First-principles data

a-In–Ga–Zn–O with cation ratio In:Ga:Zn = 2:1:1, O atom (neighbours Ga at 1.91 Å (which has 5 O), In at 2.05 Å (5 O), In at 2.25 Å (6 O), In at 2.36 Å (6 O)), quenched structure 3, no defects, broadening of 1 eV, energy axis shifted so the ZnO peak matches experiment | r²SCAN with half a core hole (remark: not checked against measurements; a learned potential made the glass) | O K-edge absorption intensity at the top of peak 1 of 4 (as a cross section) 0.78 Mb | σ_abs at O K-edge peak 2 of 4 1.02 Mb | oxygen K-edge X-ray absorption cross section at peak 3 of 4 0.94 Mb | absolute height of the 4th of 4 oxygen K-edge XAS peaks 0.48 Mb